First-principles data

C₁₈H₁₈N₈NiO₂ [P1̄] by r2SCAN+rVV10 -> calculated minimum direct band gap 3.00 eV
In₂UMoO₈ (indium uranium molybdenum oxide) [Cmmm] by r2SCAN+U -> calculated bandgap energy 0.63 eV
SrZrAs₂ (strontium zirconium arsenide) [R3̄m] by r2SCAN+rVV10 -> 4d-projected electron count per Zr site in the occupied bands 2.7, 4s-projected electron count per As site in the occupied bands 1.6, mean energy of the filled arsenic 4s states measured from the Fermi level -10.40 eV, 4p-projected electron count per As site in the occupied bands 4.2, mean energy of the filled arsenic 4p states measured from the Fermi level -2.35 eV
K₂PbCl₄ (potassium lead chloride) [Pbam] by r2SCAN+rVV10 -> electron effective mass along c 0.37 mₑ, a-axis electron effective mass 1.5 mₑ, effective mass of electrons along the crystallographic b axis 4.3 mₑ
Ba2PdGa7 [P-4m2] by r2SCAN meta-GGA -> average Bader charge of Ba 1.22 e, average Bader charge of Pd -0.74 e, average Bader charge of Ga -0.24 e
La₆CoRh₂Au intermetallic [R3] by r2SCAN meta-GGA -> principal component of the electric field gradient at the cobalt site -1.73 ×10²¹ V/m², asymmetry parameter η of the Co EFG tensor 0.00, magnitude of e²qQ/h at the Co site 17.5 MHz, highest-frequency Co NQR line 3.76 MHz
RbTlMnCl₄ (rubidium thallium manganese chloride) [P2₁/m] by HSE06 hybrid DFT -> calculated minimum direct band gap 5.09 eV, calculated electronic band gap Eg with SOC included 4.79 eV
MgRuPtSn intermetallic [Pmmm] by r2SCAN meta-GGA -> R at λ = 450 nm 45 %, R at λ = 550 nm 51 %, R at λ = 633 nm 53 %, R at λ = 650 nm 52 %
FeTaTe₂ (iron tantalum telluride) [P2₁/c] by r2SCAN+rVV10 -> closest Fe–Fe contact distance 2.36 Å, NN Fe–Te separation 2.59 Å, NN Fe–Ta separation 2.67 Å
BaSc₄In₅ intermetallic [P4/mmm] by r2SCAN meta-GGA -> elastic constant C11 61.9 GPa, elastic constant C12 56.1 GPa, elastic constant C13 48.7 GPa, elastic constant C33 84.3 GPa, elastic constant C44 48.9 GPa, elastic constant C66 51.2 GPa
Rb₂YbMgAs₂ (rubidium ytterbium magnesium arsenide) [P4̄m2] by HSE06 hybrid DFT -> calculated bandgap energy 1.22 eV
Cs₂CuNbSe₄ (cesium copper niobium selenide) [Fddd] by r2SCAN+rVV10 -> hydrostatic pressure coefficient of the energy gap 1.4 meV/GPa, calculated derivative of the band gap with respect to ln V -0.02 eV, calculated derivative of the smallest direct gap with respect to ln V -0.46 eV, incompressibility K 18.2 GPa
SrBi₂PdO₆ (strontium bismuth palladium oxide) [R3] by r2SCAN shifted to the HSE06 gap -> calculated E_onset − Eg 0.07 eV, direct absorption onset at α = 10 μm⁻¹ 2.62 eV, 589 nm absorption coefficient due to k-conserving transitions 0.00 per μm, theoretical maximum power conversion efficiency of a 0.5 μm thick solar cell from direct absorption 15.8 %
BaRhIrGe₂ (barium rhodium iridium germanide) [I4̄m2] by r2SCAN meta-GGA -> reflection dip wavelength λ_dip 410 nm, R at the reflectance dip 40 %
Ni3Se8 [R-3] by r2SCAN meta-GGA (remark: metallic, and in good metals electrons carry most of the heat) -> Pugh's ratio B/G 1.54, longitudinal sound velocity vL 4.30 km s⁻¹, transverse acoustic velocity 2.54 km s⁻¹, Debye-averaged speed of sound 2.81 km s⁻¹, Debye characteristic temperature 312 K, lower limit of lattice thermal conductivity 0.72 W/(m·K)
Hf₈Bi intermetallic [I4/mmm] by r2SCAN meta-GGA -> Hf 5d PDOS at EF (states/eV/Hf atom) 0.75, Bi 6s PDOS at EF (states/eV/Bi atom) 0.038, Bi 6p PDOS at EF (states/eV/Bi atom) 0.26
Cs₂CoU₃O₁₂ (cesium cobalt uranium oxide) [R3̄m] by r2SCAN+U -> average volume per atom 17.1 Å^3/atom
RbPbScF₆ (rubidium lead scandium fluoride) [Imma] by r2SCAN meta-GGA -> formation energy per atom -3.40 eV/atom
Rb2SrZn3F12 [R-3m] by r2SCAN meta-GGA -> average volume per atom 15.1 Å^3/atom
MnPtCu₂ intermetallic [P4/mmm] by r2SCAN meta-GGA -> R at λ = 450 nm 58 %, R at λ = 550 nm 68 %, R at λ = 633 nm 66 %, R at λ = 650 nm 65 %
Ba₂SrGe₂ (barium strontium germanide) [Immm] by r2SCAN meta-GGA -> Bader volume averaged over Ba sites 32.3 Å³, Bader volume averaged over Sr sites 24.8 Å³, Bader volume averaged over Ge sites 43.9 Å³
NiZn₃ intermetallic [Pm3̄m] by r2SCAN meta-GGA -> real part of the relative permittivity at 633 nm 1.4, optical dielectric constant (imaginary part, 633 nm) 13
BaPt₂GeSb [P2₁/m] by r2SCAN meta-GGA -> Ba 5d PDOS at EF (states/eV/Ba atom) 0.45, Pt 5d PDOS at EF (states/eV/Pt atom) 0.30, Ge 4s PDOS at EF (states/eV/Ge atom) 0.041, Ge 4p PDOS at EF (states/eV/Ge atom) 0.41, Sb 5s PDOS at EF (states/eV/Sb atom) 0.028, Sb 5p PDOS at EF (states/eV/Sb atom) 0.51
ScWFe₄ intermetallic [F4̄3m] by r2SCAN meta-GGA -> colour parameter L* 83, CIELAB a* 0.00, b* 4, CIELAB chroma C* 4
YPt₆B₂ (yttrium platinum boride) [P6/mmm] by r2SCAN meta-GGA -> DOS at EF 0.31 per eV per atom
CeMgRuRh intermetallic [Pmmm] by r2SCAN meta-GGA -> formation energy per atom -0.49 eV/atom
Sc₄GaS₂ (scandium gallium sulfide) [Cmcm] by r2SCAN meta-GGA -> calculated bandgap energy 0.00 eV
BaVO(H₂PO₄)(PO₄)·H₂O [P2₁/c] by r2SCAN+U -> opposite-spin valence band edge below the VBM 1.52 eV, absolute difference between majority- and minority-spin CBM energies 0.75 eV
SrLaPdAu intermetallic [Amm2] by r2SCAN meta-GGA -> volume-normalised absorption cross-section of a small spherical particle in water over 400–700 nm 24 μm²/μm³, volume-normalised absorption cross-section of a small spherical particle in water over 700–1350 nm 9.5 μm²/μm³
C30H32N4O2S2 [P-1] by r2SCAN+rVV10 -> 2p-projected electron count per C site in the occupied bands 2.8, C 2p-band center vs. VBM (occupied states) -5.03 eV, 1s-projected electron count per H site in the occupied bands 0.7, H 1s-band center vs. VBM (occupied states) -5.93 eV, 2p-projected electron count per O site in the occupied bands 4.3, O 2p-band center vs. VBM (occupied states) -5.42 eV
YScRh intermetallic [P6̄2m] by r2SCAN meta-GGA -> principal component of the electric field gradient at the yttrium site 3.07 ×10²¹ V/m², asymmetry parameter η of the Y EFG tensor 0.78, principal component of the electric field gradient at the scandium site 1.09 ×10²¹ V/m², asymmetry parameter η of the Sc EFG tensor 0.67, magnitude of e²qQ/h at the Sc site 5.81 MHz, highest-frequency Sc NQR line 1.19 MHz
Ba₂Au₄Ga₃Bi intermetallic [P4̄m2] by r2SCAN meta-GGA -> average volume per atom 24.5 Å^3/atom